DFT results

r2SCAN meta-GGA predicts that Ru4CuGa5 (P4/mmm, No. 123) has a mean imaginary part of the interband dielectric function from 800 to 2500 nm of 23.